Simulation summary

CdSc2S4 (Fd-3m) by r²SCAN → energy of the cheapest swap of two unlike atoms 1.32 eV
TbZrO$_{3}$Cl (C2/m) by r²SCAN → formation energy -3.58 eV per atom
Sr$_{2}$CuO$_{2}$Br (R$\bar{3}$m) by r2SCAN+rVV10 → depth of the self-trapped hole's level 1.05 eV, hole self-trapping energy 0.47 eV
Ca$_{2}$Pt$_{3}$O$_{8}$(0001) (R$\bar{3}$m) by r2SCAN+rVV10 → semilocal electron affinity 1.68 eV, semilocal ionisation energy 3.10 eV
Ca5MnO6 (C2/m) by r²SCAN → formation energy -2.98 eV per atom
scheelite-type PrAsO$_{4}$ by HSE06 → formation energy -2.43 eV per atom
BaMg$_{7}$Cd$_{24}$Te$_{32}$ (Fmm2) by HSEsol → density 5.36 g/cm³, energy above competing phases 23 meV/atom
AlTi3N2 (P63/mmc) by r²SCAN → density 4.64 g/cm³, energy above competing phases 15 meV/atom, cohesive energy 6.04 eV/atom, states at Fermi level 0.50 per eV per atom
CdPo (F-43m), (110) surface by r²SCAN → surface energy 0.21 J/m²
Mg$_{4}$Ag$_{5}$In (P4/mmm) by r²SCAN → bulk modulus 71 GPa
Sr3Hg3Sn2 (Cmcm), compare: mixture by RPBE against the same mixture relaxed again → energy in RPBE above the mixture of its competing phases 23 meV per atom
m = 4 monophosphate tungsten bronze W$_{2}$O$_{4}$(PO$_{4}$) by r2SCAN+rVV10 → magnetic moment 0.00 μB per atom